Within hybrid DFT (HSE06), monoclinic ordered SrCaMg₀.₅Cd₀.₅P₂ (Cm, monoclinic) is found to have a calculated Eg of 1.8 eV.
monoclinic Ru-Ni-Cu compound RuNi₂Cu₃ (Pm, monoclinic) ((010)-plane biaxial strain: -1%) was studied in hybrid DFT (HSE06), where its density of states within about 0.2 eV of the Fermi energy equals 0.460 states/eV per atom.